Calculated properties

formula & symmetry & functional & K_0 [GPa] \\
\hline
Al9Pd2La3 & Immm, No. 71 & r²SCAN & 80 \\